{"formula": "PtCu₃", "sg": "Pm3̄m, #221", "case": "magnesium-on-platinum substitution (MgPt), 1 in 8", "xc": "DFT-r2SCAN", "unit cell dimension a [Å]": 3.687, "average distance from the impurity site to the 12 nearest atoms [Å]": 2.619, "relative variation of the volume per atom [%]": 0.345}
{"formula": "Rb₂PdH₂", "sg": "I4/mmm, #139", "xc": "DFT-HSE06", "unit cell dimension a [Å]": 4.345, "cell length c [Å]": 12.88, "mass density [g/cm³]": 3.815, "average nearest-neighbor distance ⟨dNN⟩ [Å]": 2.215, "shortest interatomic distance d_min [Å]": 1.698}
{"formula": "LaRhAl₁₁", "sg": "P1̄, #2", "xc": "DFT-r2SCAN", "unit cell dimension a [Å]": 5.174, "b-axis length [Å]": 6.857, "cell length c [Å]": 7.180}
{"formula": "Pb₄SSe₂Te", "sg": "R3m, #160", "case": "sodium-on-lead substitution (NaPb) (next to 3 Se and 3 Te), 1 in 16", "xc": "DFT-r2SCAN", "unit cell dimension a [Å]": 4.363, "cell length c [Å]": 43.03, "average distance from the impurity site to the 6 nearest atoms [Å]": 3.119, "relative variation of the volume per atom [%]": -1.430}
{"formula": "TaWMo₂Se₈", "sg": "Imm2, #44", "case": "vanadium-on-molybdenum substitution, 1 in 4", "xc": "r²SCAN+D3(BJ)", "unit cell dimension a [Å]": 3.344, "b-axis length [Å]": 25.65, "cell length c [Å]": 5.795, "average distance from the impurity site to the 6 nearest atoms [Å]": 2.485, "relative variation of the volume per atom [%]": -0.526}
{"formula": "Sc₅Ga₂N₇", "sg": "C2/m, #12", "xc": "DFT-HSE06", "unit cell dimension a [Å]": 9.931, "b-axis length [Å]": 4.444, "cell length c [Å]": 6.918, "mass density [g/cm³]": 5.069, "average nearest-neighbor distance ⟨dNN⟩ [Å]": 2.149, "lattice angle β of the conventional cell [degrees]": 97.31}
{"formula": "LaNi₆Cu₆", "sg": "C2/m, #12", "case": "gold-on-nickel substitution (AuNi) (12-fold site), 1 in 12", "xc": "DFT-r2SCAN", "unit cell dimension a [Å]": 9.637, "b-axis length [Å]": 8.454, "cell length c [Å]": 4.759, "average distance from the impurity site to the 12 nearest atoms [Å]": 2.714, "relative variation of the volume per atom [%]": 2.622}
{"formula": "In₃Ga₂N₅", "sg": "Imm2, #44", "case": "oxygen-on-nitrogen substitution (ON) (site 3 of 3), 1 in 15", "xc": "DFT-r2SCAN", "unit cell dimension a [Å]": 3.376, "b-axis length [Å]": 16.99, "cell length c [Å]": 4.840, "average distance from the impurity site to the 4 nearest atoms [Å]": 2.161, "relative variation of the volume per atom [%]": 0.757}
{"formula": "Sc₅PdGa₄", "sg": "P4/mmm, #123", "xc": "DFT-r2SCAN", "unit cell dimension a [Å]": 3.352, "cell length c [Å]": 16.49}
{"formula": "CuIn4", "sg": "P4/nbm", "xc": "DFT-PBEsol", "unit cell dimension a [Å]": 6.251, "cell length c [Å]": 5.769, "mass density [g/cm³]": 7.702, "average nearest-neighbor distance ⟨dNN⟩ [Å]": 2.732, "shortest interatomic distance d_min [Å]": 2.732}
{"formula": "CdZnGeO₄", "sg": "Cm, #8", "xc": "DFT-r2SCAN", "unit cell dimension a [Å]": 17.03, "b-axis length [Å]": 3.205, "cell length c [Å]": 6.077, "lattice angle β of the conventional cell [degrees]": 98.28}
{"formula": "hexagonal close-packed Al", "case": "substitutional niobium (NbAl), 3.12% Nb", "xc": "DFT-r2SCAN", "unit cell dimension a [Å]": 2.818, "cell length c [Å]": 4.642, "average distance from the impurity site to the 12 nearest atoms [Å]": 2.822, "relative variation of the volume per atom [%]": -0.064}
{"formula": "ZrCu₂Ga", "sg": "P6₃/mmc, #194", "xc": "DFT-r2SCAN", "unit cell dimension a [Å]": 4.169, "cell length c [Å]": 8.037, "mass density [g/cm³]": 7.909, "average nearest-neighbor distance ⟨dNN⟩ [Å]": 2.567, "shortest interatomic distance d_min [Å]": 2.514}
{"formula": "Sr₃As₂", "sg": "Immm, #71", "xc": "DFT-r2SCAN", "unit cell dimension a [Å]": 4.614, "b-axis length [Å]": 6.001, "cell length c [Å]": 14.59, "mass density [g/cm³]": 3.393, "average nearest-neighbor distance ⟨dNN⟩ [Å]": 3.109, "shortest interatomic distance d_min [Å]": 3.095}
{"formula": "Ge5Si7", "sg": "P-4m2", "xc": "DFT-r2SCAN", "unit cell dimension a [Å]": 3.911, "cell length c [Å]": 16.57}
{"formula": "ZnO", "sg": "P3m1, #156", "case": "cadmium-on-zinc substitution (CdZn) (site 4 of 5), 1 in 15", "xc": "DFT-r2SCAN", "unit cell dimension a [Å]": 3.249, "cell length c [Å]": 13.19, "average distance from the impurity site to the 4 nearest atoms [Å]": 2.168, "relative variation of the volume per atom [%]": 2.188}
{"formula": "AgCd₂GaS₂Se₂", "sg": "Pm, #6", "xc": "DFT-r2SCAN", "unit cell dimension a [Å]": 6.830, "b-axis length [Å]": 4.086, "cell length c [Å]": 7.294}
{"formula": "Ti6SnPb", "sg": "F4132", "xc": "DFT-r2SCAN", "unit cell dimension a [Å]": 10.51, "mass density [g/cm³]": 7.015, "average nearest-neighbor distance ⟨dNN⟩ [Å]": 2.707, "mean Ti–neighbor distance (14 nearest neighbors) [Å]": 3.055}
{"formula": "TiMo₃Te₈", "sg": "Cm, #8", "case": "iodine-on-tellurium substitution (ITe) (site 1 of 4), 1 in 16", "xc": "r²SCAN+rVV10", "unit cell dimension a [Å]": 7.197, "b-axis length [Å]": 28.14, "cell length c [Å]": 3.576, "average distance from the impurity site to the 3 nearest atoms [Å]": 2.792, "relative variation of the volume per atom [%]": 0.933}
{"formula": "WMo₁₅", "sg": "Cmmm, #65", "xc": "DFT-r2SCAN", "unit cell dimension a [Å]": 6.308, "b-axis length [Å]": 8.919, "cell length c [Å]": 8.916}
{"formula": "ScPdNiGa", "sg": "F-43m", "xc": "DFT-r2SCAN", "unit cell dimension a [Å]": 6.179, "mass density [g/cm³]": 7.878, "average nearest-neighbor distance ⟨dNN⟩ [Å]": 2.676, "shortest interatomic distance d_min [Å]": 2.676}
{"formula": "In₅Ga₃Te₂Se₆", "sg": "P3m1, #156", "case": "iodine-on-tellurium substitution (ITe) (next to 3 In), 1 in 6", "xc": "r²SCAN+D3(BJ)", "unit cell dimension a [Å]": 3.998, "cell length c [Å]": 33.67, "average distance from the impurity site to the 3 nearest atoms [Å]": 2.970, "relative variation of the volume per atom [%]": 0.242}
{"formula": "HfZr3N4", "sg": "P-6m2", "xc": "DFT-r2SCAN", "unit cell dimension a [Å]": 3.176, "cell length c [Å]": 10.94}
{"formula": "dreyerite (BiVO₄)", "case": "hafnium-on-vanadium substitution (Hf_V), 12.5% Hf", "xc": "DFT-r2SCAN", "unit cell dimension a [Å]": 7.308, "cell length c [Å]": 6.492, "average distance from the impurity site to the 4 nearest atoms [Å]": 1.937, "relative variation of the volume per atom [%]": 0.921}